Computed values

PET-OMat-S (machine-learned potential) gives Sn3C5 in P-43m a lowest Γ-point phonon frequency excluding acoustic modes (imaginary reported as negative) of 144.8 1/cm.
HISS predicts that chalcopyrite cadmium silicon diarsenide has a lowest Γ-point phonon frequency excluding acoustic modes (imaginary reported as negative) of 58.80 1/cm.
hybrid DFT (HSE06) predicts that PdNi2Ga in P4/mmm (remark: doubtful: it relaxed to a cell whose proportions differ from the given one's by over 8%) has a lowest Γ-point phonon frequency excluding acoustic modes (imaginary reported as negative) of 112.6 1/cm.
DFT (PBEsol) gives lithium scandium oxide in I-42d a lowest Γ-point phonon frequency excluding acoustic modes (imaginary reported as negative) of 206.1 1/cm, an orientationally averaged electronic relative permittivity ε_r,∞ of 3.600, a n_avg (long-wavelength limit, mean over directions) of 1.897 and an extraordinary minus ordinary refractive index of 0.091.
DFT (PBEsol) predicts that HfZr2GeO8 in Cmm2 has a lowest Γ-point phonon frequency excluding acoustic modes (imaginary reported as negative) of 64.80 1/cm, an orientationally averaged electronic relative permittivity ε_r,∞ of 5.002 and a n_avg (long-wavelength limit, mean over directions) of 2.236.
SevenNet-0 (machine-learned potential) predicts that Ag2ZnPbS4 in I-4 has a lowest Γ-point phonon frequency excluding acoustic modes (imaginary reported as negative) of 33.93 1/cm.
DFT (r2SCAN) gives RuIr5 in Cmmm ((001) in-plane biaxial strain of +3%) a lowest Γ-point phonon frequency excluding acoustic modes (imaginary reported as negative) of 91.20 1/cm.
hybrid DFT (HSE06) gives Mo2Ag2Cu in I4mm (+2.4% [001] uniaxial strain) a lowest Γ-point phonon frequency excluding acoustic modes (imaginary reported as negative) of 69.07 1/cm.
GFN1-xTB (tight binding) gives Pb3HgSe2Te2 in R-3m a lowest Γ-point phonon frequency excluding acoustic modes (imaginary reported as negative) of 53.78 1/cm.
r2SCAN+D3(BJ) gives In3AlS6 in Cm a lowest Γ-point phonon frequency excluding acoustic modes (imaginary reported as negative) of -36.39 1/cm.
r2SCAN+D3(BJ) gives Hf2ZrSSe5 in Cm ((001) in-plane biaxial strain of -2%) a lowest Γ-point phonon frequency excluding acoustic modes (imaginary reported as negative) of 59.05 1/cm.
HSE12+SOC predicts that CdZn3S4 in P-4m2 (in the unit cell of CdZn3Se4) has a lowest Γ-point phonon frequency excluding acoustic modes (imaginary reported as negative) of 60.27 1/cm.
DFT (PBEsol) gives Cu3AsS4 in P-43m ((001) in-plane biaxial strain of +1.6%) a lowest Γ-point phonon frequency excluding acoustic modes (imaginary reported as negative) of 80.82 1/cm.
DFT (r2SCAN) gives Ru3Ga in Fm-3m (in the unit cell of Fe3Ga) a lowest Γ-point phonon frequency excluding acoustic modes (imaginary reported as negative) of 251.8 1/cm.
DFT (r2SCAN) gives Cs2MgH4 in I4/mmm a lowest Γ-point phonon frequency excluding acoustic modes (imaginary reported as negative) of 61.43 1/cm, an orientationally averaged electronic relative permittivity ε_r,∞ of 3.377, a n_avg (long-wavelength limit, mean over directions) of 1.838 and an extraordinary minus ordinary refractive index of -0.057.
DFT (PBEsol) gives MgMnCo2 in P4/mmm ((001) in-plane biaxial strain of -2.25%) a lowest Γ-point phonon frequency excluding acoustic modes (imaginary reported as negative) of 197.4 1/cm.